the Boltzmann equation for a metal (on r²SCAN's electron-phonon coupling, with PBEsol's spin-orbit correction) run on Rh4Sn3As (space group Pm, monoclinic) finished: electron λ_mfp (300 K, r2SCAN, any SOC correction applied) = 4.0 nm, intrinsic (phonon-limited) resistivity ρ at 300 K = 41.16 uOhm cm, line resistivity at 8 nm linewidth and 300 K (square cross-section, r2SCAN with any spin-orbit coupling correction) = 30.0 uOhm cm, τ_Drude (300 K, r2SCAN, SOC-corrected where applicable) = 6.8 fs, ρ_max/ρ_min over directions (r2SCAN, SOC-corrected where applicable) = 5.49, ρph(300 K) along the best-conducting direction (r2SCAN, SOC-corrected where applicable) = 23.50 uOhm cm
r²SCAN's bands fitted to HSE06's (with spin-orbit coupling) run on Cd4SeS3 (space group Pmn21) finished: Eg used (HSE06+SOC) = 2.00 eV
r²SCAN, static, by perturbation theory run on KSrBAs2O8 (space group Cc, monoclinic) finished: zero-frequency NLO coefficient d for co-polarized fields, maximized over direction = 1.633 pm/V, static powder SHG coefficient = 1.03 pm/V
r2SCAN run on MoCr5 (space group Cmmm, orthorhombic) finished: maximum atomic magnetic moment μ_max = 2.56 μ_B, spontaneous magnetization = 0.02 T, magnitude of the spin polarization at the Fermi level = 1 %, E(lowest non-FM order) − E(FM) = -236 meV per magnetic atom
Boltzmann equation in PET-MAD, on a structure that the potential relaxed and DFT didn't run on lithium niobite (space group P6_3/mmc, hexagonal), temperature: 300 finished: proportion of lattice thermal conductivity due to interband phonon tunnelling at 300 K (Boltzmann transport, machine-learned interatomic potential) = 1.28 %, Γ_4ph/Γ_total of heat-carrying modes (300 K, BTE, ML potential) = 11.4 %, phonon mean free path at 50% cumulative lattice thermal conductivity at 300 K (BTE, machine-learning potential) = 16.8 nm, κph(300 K) along a from Boltzmann transport with a machine-learned force field = 17.64 W/(m K), b-axis lattice thermal conductivity at 300 K (machine-learned interatomic potential, phonon BTE) = 17.64 W/(m K), κL along c at 300 K (MLIP-BTE) = 5.07 W/(m K)
r²SCAN+U run on ilmenite-type CaPbO3 (space group R-3) finished: formation energy from the elements = -2.05 eV/atom
PBEsol run on PaC (space group Fm-3m) finished: net spin moment = 0.00 μB/atom
r2SCAN run on Sc2InS (space group P63/mmc) finished: shear modulus μ = 50 GPa, E-modulus = 125 GPa
r²SCAN+rVV10 run on BaCd (space group Pm-3m, cubic) finished: formation energy from the elements = -0.34 eV/atom
Boltzmann equation in the hybrid HSE06 run on GeSiO4 (space group I-4, tetragonal) finished: max/min LTC anisotropy at 300 K (DFT-HSE06 + BTE) = 1.39, κL along the lowest-κ direction at 300 K (HSE06, BTE) = 8.42 W/(m K), mode-averaged phonon linewidth normalized by frequency at 300 K with the HSE06 hybrid functional = 2.0 %, mean phonon thermal conductivity at 300 K from Boltzmann transport with the HSE06 hybrid functional = 10.63 W/(m K)
r2SCAN run on SmZnPO (space group R-3m, rhombohedral) finished: V/N = 17.2 Å³ per atom
r2SCAN run on Ca2Ir3Al9 (space group Cmcm, orthorhombic) finished: bulk elastic modulus = 120 GPa